We ran r2SCAN on BaTiBi3 in P63/mmc and found that its N(E) within ~0.4 eV of EF is 0.582 states/eV per atom. When Ti₄AlGeN₂ in P6̄m2 is calculated with HSE06 (remark: doubtful: it includes the strain energy of another functional's geometry), the E_form is -1.27 eV atom⁻¹. We ran r2SCAN on CdWSe₄ in Pnc2 and found that its mass per unit volume is 7.173 g/cc, its avg. NN distance rNN is 2.519 angstrom, its cell parameter a is 6.925 angstrom, its unit cell dimension b is 5.556 angstrom, its c is 7.366 angstrom and its mean bond length at the Cd site for 6-fold coordination is 2.773 angstrom. When a (001)-oriented film of HfTi₂Sb (~8 Å thick, indexed on the ordered crystal's axes, outermost Ti replaced by Ta) is calculated with HSE06, the N(E) within ~0.2 eV of EF is 0.630 states/eV per atom. We ran PBEsol on Ca2TiRh4As3 in P-4m2 and found that its N(E) within ~0.4 eV of EF is 0.591 states/eV per atom. We ran PBEsol on VMnFeGa in F4̄3m and found that its E_form is -0.30 eV atom⁻¹. We ran r2SCAN on a silicon dopant on a gallium site in NbPt₉Ga₂ in P4/mmm (sublattice concentration 1/4) and found that its N(E) within ~0.4 eV of EF is 0.359 states/eV per atom. When ZnIn₂VO₆ in P1 is calculated with HSE06, the computed width of the largest electronic gap close to EF is 2.898 eV, the computed gap between the highest occupied and lowest unoccupied levels is 2.898 eV and the max. atomic spin moment ms is 0.812 μB. When Sc₂SbBi in P6₃/mmc is calculated with HSE06, the E_form is -1.02 eV atom⁻¹. We ran PBEsol on a neutral vanadium antisite on the strontium site in SrAlVO₅ in C2/c (supercell of 32 atoms) (remark: doubtful: two programs disagree under PBEsol) and found that its max. atomic spin moment ms is 1.912 μB. We ran LDA on the (100) surface of Sr2MnO3Cl in P4/nmm (9.6 Å film) and found that its magnetic moment is 0.57 μ_B/atom. When MoCoSi in F4̄3m is calculated with PBEsol (remark: without LO-TO splitting), the highest Γ-point phonon frequency is 332 cm⁻¹. We ran PBEsol+DMFT on FeRh4ZnPb2 in P4/mmm and found that its highest long-lived on-site d-electron moment in the paramagnetic (PM) phase is 2.920 μB and its maximum equal-time d-shell moment is 3.040 μB. We ran optPBE-vdW on V substituting for W (site 2 of 2) in TaNbW2Se8 in P3m1 (1 in 8) (remark: doubtful: the cells may differ in a second way, such as a distortion that only some of them made, so their differences needn't come from the stated change) and found that its N(E) within ~0.4 eV of EF is 0.472 states/eV per atom. When Ag12AlGa5 in P-62m is calculated with HSE06, the computed bandgap energy is 0.00 eV. When Ni8BC3 in P422 is calculated with HSE06, the computed bandgap energy is 0.00 eV.